CoAuCu4Sn6 in P-3m1, (10-10) surface, 10.6 Å film by HISS => work function Φ 4.42 eV
CrRuIrGa in #216 by HSE06 (remark: not the ground state) => net spin moment 0.51 μ_B/atom
IrPTe in #29, As_P defect, 1/8 substitution by MS1 (remark: doubtful: it includes the strain energy of another functional's geometry) => substitutional energy 0.17 eV
Ca2Zn3GaGe4 in C222, Hg substituting for Zn (4-fold site), 1 in 9 by HSE06 => substitutional energy 0.46 eV